Computed values

ωB97M-V//ωB97X-D3(BJ) run on reaction SiF2(NCO)(g) + e⁻ → SiF(NCO)(g) + F⁻(g) (remark: not checked against measurements) finished: thermodynamic threshold (T = 0 K) = 1.12 eV
r2SCAN-D4//ωB97X-D3(BJ) run on the gas-phase dissociative electron attachment e⁻ + NClBr → NBr + Cl⁻ (remark: not checked against measurements) finished: thermodynamic threshold (T = 0 K) = -1.45 eV